[GGA-PBEsol] Ca2NH (calcium nitride hydride) (#166), (11-20) face, 3.5 Å film: CBM depth below vacuum = 1.15 eV
[GGA-PBEsol] BaPdS2, (110) film, about 11 Å thick, with Pb for the outermost Ba: CBM depth below vacuum = 4.15 eV
[LDA] ordered CdSe0.6Te0.4 (#119), (100) face, 4.4 Å film: CBM depth below vacuum = 3.91 eV
[HISS+SOC] W4MoS6Te4 (#8), two-dimensional structure, 1 layer (remark: doubtful): CBM depth below vacuum = 3.43 eV